First-principles data

crystal  method  remark  ΦBn [eV]  ΦBp [eV]
Fm-3m Al(110) on Pnma Nd2S3(101), fit 3  r2SCAN+rVV10 with HSE06 band edges  this method failed a lab check: a barrier's change between two metals on one substrate; 4f levels left out  -0.0729  1.50